First-principles data

formula & symmetry & case & theory & longitudinal modulus, as AMSET was given it [GPa] \\
\hline
Si$_2$Te$_3$ & C2/m & temperature: 900, bands: hse06, carriers: electrons, doping: 19 & strained cells' stresses (r2SCAN) & 14 \\
Mg$_2$As$_2$Te$_2$Se$_3$ & P$\bar{3}$m1 & temperature: 600, carriers: electrons, doping: 19 & strained cells' stresses (r2SCAN+rVV10) & 75 \\
sulvanite-type TaCu$_3$Te$_4$ & - & temperature: 600, bands: hse06, carriers: electrons, doping: 19 & strained cells' stresses (r2SCAN) & 65 \\
CsAlSb4 & Pnma & temperature: 600, bands: hse06, carriers: electrons, doping: 19 & strained cells' stresses (r2SCAN+rVV10) & 48 \\
Mg3CdSb8 & C222 & temperature: 600, bands: hse06, carriers: electrons, doping: 19 & strained cells' stresses (r2SCAN+rVV10) & 54 \\
In$_2$GeS & I$\bar{4}$2d & temperature: 900, bands: hse06, carriers: holes, doping: 19 & strained cells' stresses (r2SCAN) & 82 \\
GaZnGeN$_3$ & C222$_1$ & temperature: 300, carriers: electrons, doping: 19 & DFT (r2SCAN) & 334 \\
LaAsSe & Pnma & temperature: 600, bands: hse06, carriers: electrons, doping: 19 & strained cells' stresses (r2SCAN+rVV10) & 122 \\
HgSe$_3$ & C2 & temperature: 600, bands: hse06, carriers: electrons, doping: 19 & strained cells' stresses (r2SCAN+rVV10) & 41 \\
Cu$_3$NaO$_2$ & Ibam & temperature: 900, bands: hse06, carriers: electrons, doping: 19 & strained cells' stresses (r2SCAN+U) & 113 \\
MgNb4Se8 & F-43m & temperature: 600, bands: hse06, carriers: holes, doping: 19 & strained cells' stresses (r2SCAN) & 116 \\
BiSrKTeO$_6$ & P$\bar{1}$ & temperature: 300, bands: hse06, carriers: holes, doping: 19 & strained cells' stresses (r2SCAN) & 197 \\
RaPo & Fm-3m & temperature: 600, carriers: electrons, doping: 19 & strained cells' stresses (r2SCAN+rVV10) & 48 \\
ZnSb2O4 & P42/mbc & temperature: 900, bands: hse06, carriers: electrons, doping: 19 & strained cells' stresses (r2SCAN) & 78 \\
Ba2ZnTeO6 & Fm-3m & temperature: 300, bands: hse06, carriers: electrons, doping: 19 & strained cells' stresses (r2SCAN) & 213 \\
AlCdCuTe$_3$ & Cm & - & strained cells' stresses (r2SCAN+rVV10) & 80 \\
Be$_3$N$_2$ & R3m & temperature: 300, bands: hse06, carriers: electrons, doping: 19 & strained cells' stresses (r2SCAN+rVV10) & 452 \\
TlYO2 & R-3m & temperature: 300, carriers: electrons, doping: 19 & strained cells' stresses (r2SCAN+rVV10) & 156 \\
Ag2ZnSnS4 & I-42m & - & strained cells' stresses (r2SCAN) & 86 \\
ordered Mg$_{0.75}$Hg$_{0.25}$Se & P$\bar{4}$3m & - & strained cells' stresses (r2SCAN+rVV10) & 72 \\
Cu$_3$TaPo$_4$ & P$\bar{4}$3m & temperature: 600, bands: hse06, carriers: electrons, doping: 19 & strained cells' stresses (r2SCAN) & 58 \\
CdSn12Te10S3 & R3 & temperature: 300, bands: hse06, carriers: holes, doping: 19 & strained cells' stresses (r2SCAN) & 47 \\
BiSn$_3$CsSb$_2$ & Pnma & temperature: 900, bands: hse06, carriers: electrons, doping: 19 & strained cells' stresses (r2SCAN) & 28 \\
GaAsO$_4$ & I4$_1$md & temperature: 300, bands: hse06, carriers: electrons, doping: 19 & strained cells' stresses (r2SCAN) & 369 \\